{"formula": "Ga7Ir2Sc", "sg": "I4/mmm", "xc": "r²SCAN", "absorption cross section per unit volume of a small sphere in water from 400 to 700 nm [μm²/μm³]": 17, "absorption cross section per unit volume of a small sphere in water from 700 to 1350 nm [μm²/μm³]": 6.0}